First-principles data

[HSE] Ca6HfSe2S6 (space group Fm-3m): formation energy = -2.2 eV/atom
[r²SCAN] InGa2V3C3Ge3, sheet: formation energy = 0.3 eV/atom